When BeHgGe$_2$P$_4$ (I-4, no. 82) is calculated with DFT-r2SCAN, the crystallographic density D$_x$ is 5.016 g/cc, the mean NN distance is 2.281 Å, the lattice parameter along the a axis is 5.434 Å, the unit-cell parameter c is 10.74 Å and the average Hg-site bond length (4 nearest neighbors) is 2.499 Å.
We ran DFT-HSE06 on K$_4$ThO$_4$ (C2/m, no. 12) (remark: doubtful) and found that its hole effective mass m$_h$* harmonically averaged over directions is 3.302 m0.
When CsLiZrF$_6$ (P312, no. 149) (under biaxial strain of +1.5% in the (0001) plane) is calculated with evGW0@r2SCAN, the theoretical bandgap is 11.10 eV.
We ran DFT-HSE06 on CdGeAs$_2$ (cadmium germanium arsenide) (I-42d, no. 122) (at the lattice parameters of CdGeP$_2$) and found that its theoretical bandgap is 1.25 eV. As measured, unstrained CdGeAs2 (I-42d) has a band gap of 0.53 eV.
When D019 MoIr$_3$ ((0001) in-plane biaxial strain of -1.5%, no out-of-plane cell relaxation) is calculated with MACE-MPA-0 (machine-learned potential), the strain energy is 21.26 meV atom⁻¹ and the direction-averaged in-plane stress σ$_{ip}$ (positive for tension) is -16.51 GPa.
When In$_3$Al$_2$Ga$_2$N$_2$As$_5$ (Cm, no. 8) is calculated with DFT-PBEsol, the atomic volume is 20.8 Å³/atom.
We ran PET-MAD-S 1.6 (machine-learned potential) on MgSiB$_4$ (P6/mmm, no. 191) and found that its modulus of rigidity (Hill average) is 132.9 GPa, its aggregate Young's modulus Y (VRH) is 314.8 GPa, its single-crystal elastic constant C11 is 500.9 GPa, its single-crystal elastic constant C12 is 102.6 GPa, its single-crystal elastic constant C13 is 17.58 GPa and its single-crystal elastic constant C33 is 294.5 GPa.
When Ga5AlAs4Sb2 (P3m1) is calculated with DFT-HSE06, the theoretical minimum direct band gap is 0.367 eV.
When chalcopyrite silver indium selenide (I-42d, no. 122) (+1.6% uniaxial deformation along [001]) is calculated with SevenNet-l3i5 (machine-learned potential), the strain energy is 0.511 meV atom⁻¹ and the axial stress under uniaxial loading (tensile positive) is 0.359 GPa.
We ran DFT-PBEsol on Fe2Co2Pd3 (R3m) and found that its softest optical mode frequency at q = 0 (negative if unstable) is -89.34 cm-1.
We ran PET-OMat-S (machine-learned potential) on CuIn4 (Im-3m) and found that its isotropic aggregate V$_P$ is 2.952 km s⁻¹, its transverse elastic wave velocity in the polycrystal is 1.313 km s⁻¹ and its θ$_D$ from the mean sound velocity is 150.3 K.
When ordered AlP$_{0.25}$As$_{0.75}$ (Amm2, no. 38) is calculated with DFT-PBEsol (remark: doubtful), the static ε$_r$ is 11.3.